Within DFT (PBEsol), the (100) face of ClO2SbSr (#63) (5.6 Å thick film) is found to have an EA of 4.00 eV.
The (11-20) face of KPPb (#186) (4.1 Å thick film) was studied in HISS, where its EA equals 1.92 eV.
Within r2SCAN+D4, the (11-20) face of CdS3Zn2 (#160) (5.8 Å thick film) is found to have an EA of 3.54 eV.
Within HSE06 hybrid DFT, a (11-20) surface slab of In4NP3 (around 10 angstroms thick, outermost phosphorus swapped out for arsenic) is found to have an EA of 4.17 eV.
A nanosheet of C2F6MgO6S2 (#148) (1 layer thick) was studied in vdW-DF2, where its EA equals 1.06 eV.
A nanosheet of arsenic trioxide (#4) (2L) was studied in r2SCAN-L, where its EA equals 2.19 eV.
A nanosheet of titanium trisulfide (#63) (1 layer thick) was studied in HISS, where its EA equals 4.60 eV.
The (11-20) surface of SrAuP (P-6m2) (8.5 Å film) was studied in DFT (PBEsol), where its EA equals 3.29 eV.